With strained cells' levels (r2SCAN, without spin-orbit coupling), we obtain for CsZnSb [P63/mmc] (temperature: 600, bands: hse06, carriers: holes, doping: 19) a deformation potential E_def of the valence band of 3.2 eV.
Calculations on CuAuGaAlTe4 [I-4] (temperature: 600, bands: hse06, carriers: holes, doping: 19) with strained cells' levels (r2SCAN, without spin-orbit coupling) yield a deformation potential E_def of the valence band of 1.9 eV.
With strained cells' levels (r2SCAN, without spin-orbit coupling), we obtain for SnGeS2 [R3m] (temperature: 900, bands: hse06, carriers: holes, doping: 19) a deformation potential E_def of the valence band of 1.9 eV.
With strained cells' levels (r2SCAN, without spin-orbit coupling), we obtain for ZnSb2 [P21/c] (temperature: 300, bands: hse06, carriers: holes, doping: 19) a deformation potential E_def of the valence band of 2.8 eV.
With strained cells' levels (r2SCAN, without spin-orbit coupling), we obtain for rock salt barium selenide [Fm-3m] (temperature: 300, bands: hse06, carriers: holes, doping: 19) a deformation potential E_def of the valence band of 2.2 eV.
With strained cells' levels (r2SCAN, without spin-orbit coupling), we obtain for Ru2HfSi [Fm-3m] (temperature: 600, bands: hse06, carriers: holes, doping: 19) a deformation potential E_def of the valence band of 3.1 eV.
With strained cells' levels (r2SCAN, without spin-orbit coupling), we obtain for NaAgIn2Se4 [P2/c] a deformation potential E_def of the valence band of 2.0 eV.
Calculations on YBi3Te6 [R-3m] (temperature: 900, bands: hse06, carriers: holes, doping: 19) with strained cells' levels (r2SCAN, without spin-orbit coupling) yield a deformation potential E_def of the valence band of 2.5 eV.
Calculations on Sr2HgAs2 [Cmc21] with strained cells' levels (r2SCAN, without spin-orbit coupling) yield a deformation potential E_def of the valence band of 2.1 eV.
With strained cells' levels (r2SCAN, without spin-orbit coupling), we obtain for Ba4Zn4Sn19 [I-43m] (temperature: 600, bands: hse06, carriers: holes, doping: 19) a deformation potential E_def of the valence band of 2.4 eV.
With strained cells' levels (r2SCAN, without spin-orbit coupling), we obtain for LiBaH3 (lithium barium hydride) [Pm-3m] (temperature: 900, bands: hse06, carriers: holes, doping: 19) a deformation potential E_def of the valence band of 2.1 eV.
Calculations on Cs2KBi [P63/mmc] (temperature: 600, bands: hse06, carriers: holes, doping: 19) with strained cells' levels (r2SCAN, without spin-orbit coupling) yield a deformation potential E_def of the valence band of 1.0 eV.